At the r2SCAN+rVV10 level, monoclinic Ni3Ga5GeSe12 (space group Cm) (remark: the magnetic order is undecided) shows a maximum local magnetic moment of 1.30 μB, a magnetic polarization J of 0.02 T and an energy by which FM order is favored over the best competing order of -51 meV per magnetic atom. At the HSE level, orthorhombic Ca2GeO4 (calcium orthogermanate) (space group Pbam) shows a magnetization M of 0.00 Bohr magnetons per atom. According to r2SCAN+rVV10, interstitial H in LiMgSb (space group P42/mmc) has an Eb of one added H atom of -1.55 eV, a relaxation volume of one H interstitial of 3.9 Å³ and a M_tot(host cell + one H atom) − M_tot(host cell) of 1 μB. At the r²SCAN level, the (101) surface of tetragonal RbHf2N3 (rubidium hafnium nitride) (space group I4/mmm) shows a surface energy σ of 1.18 J m-2. At the r²SCAN level, hexagonal intermetallic LaPd7 (space group P6_3/mmc) shows a density of 11.05 g/cm³, an energy above the lowest-energy combination of other phases of 28 meV per atom, an E_coh of 4.50 eV atom⁻¹ and a DOS at EF of 0.94 per eV per atom. According to r2SCAN+rVV10, the (2-1-16) surface of LuAg6ScSb4S12 (space group R3) has a surface energy σ of 0.43 J m-2. According to r²SCAN, hexagonal La3SnN (lanthanum tin nitride) (space group P6_3/mmc) has an elongation ratio of the Wulff shape of 1.15, an equilibrium crystal shape (ECS) flatness of 1, an average surface energy of the equilibrium crystal shape of 0.86 J m-2, a formation energy of a 5-nanometer particle of -0.951 eV atom⁻¹ and an equilibrium morphology sphericity of 0.95. According to HSE, cubic Ba16OSe15 (space group Im-3m) has a V/N of 35.6 Å³/atom. At the r²SCAN level, monoclinic Lu2MgHfO6 (lutetium magnesium hafnium oxide) (space group P2_1/c) shows a bulk modulus K of 160 GPa. According to r²SCAN, tetragonal intermetallic Co3Rh3Al2 (space group P4/mmm) (elements: metals) has a formation energy of the most stable exchange antisite pair of 0.78 eV. According to r²SCAN, the (001) surface of tetragonal intermetallic Mn2FeAl3 (space group P4/mmm) has a H adsorption energy (r2SCAN) of -0.55 eV. According to r²SCAN, the (100) surface of monoclinic NaLiRh5CuAu4In20 (space group Cm) (remark: on the NaCuAuIn2 side of (100), C next to Cu, O to In and Na) has a dissociative chemisorption energy of CO2 with fragments on neighbouring sites at the r²SCAN level of 0.16 eV. At the r²SCAN level, tetragonal Ta4NbC5 (tantalum niobium carbide) (space group I4/m) shows a density of 13.07 g/cm³, an energy above the lowest-energy combination of other phases of 7 meV per atom, an E_coh of 8.31 eV atom⁻¹ and a DOS at EF of 0.31 per eV per atom. According to r²SCAN, tetragonal ZrNi4Si2 (zirconium nickel silicide) (space group P4_2/mnm) has a density of 7.27 g/cm³, an energy above the lowest-energy combination of other phases of 45 meV per atom, an E_coh of 5.47 eV atom⁻¹ and a DOS at EF of 0.70 per eV per atom. At the r2SCAN+U level, triclinic Cr2TiO5 (chromium titanium oxide) (space group P-1) shows a calculated energy band gap of 2.36 eV. At the r²SCAN level, trigonal intermetallic Ba3Ni17Ga10 (space group P-3m1) shows a density of 7.68 g/cm³, an energy above the lowest-energy combination of other phases of 44 meV per atom, an E_coh of 4.09 eV atom⁻¹ and a DOS at EF of 0.60 per eV per atom. According to r²SCAN, rhombohedral Ga4Al12GeAs15 (space group R3m) has a density of 4.07 g/cm³, an E_coh of 3.68 eV atom⁻¹ and a DOS at EF of 0.193 per eV per atom. At the r²SCAN level, Sr7Bi2Sn23O32 (space group P1) shows a modulus of rigidity of 19 GPa and a tensile modulus of 47 GPa. At the HSE level, 8H-zinc sulfide shows a calculated energy band gap of 3.30 eV. When ZnS (P63mc) is measured, the band gap is 3.83 eV (8H). At the r2SCAN+U+rVV10 level, Ba6Ti4O13(O2) (space group P4/nmm) shows a bulk modulus K of 113 GPa. At the r²SCAN level, orthorhombic Y5Si4 (yttrium silicide) (space group Pnma) (remark: the magnetic order is undecided) shows a magnetization M of 0.26 Bohr magnetons per atom. At the GGA-PBEsol level, hexagonal Mo2ZnN (molybdenum zinc nitride) (space group P6_3/mmc) shows a magnetization M of 0.00 Bohr magnetons per atom. At the r2SCANh level, orthorhombic Li2ZnSi2Te2Se4 (space group Fdd2) shows a V/N of 25.6 Å³/atom. At the RPBE level, the (001) surface of orthorhombic CuNi2Se6 (copper nickel selenide) (space group Pbca) (slab: large) shows a H adsorption energy (RPBE) of 0.36 eV, an energy of adsorption of CO (GGA-RPBE) of -0.42 eV and a ΔE_H* − ΔE_CO* from RPBE of 0.78 eV.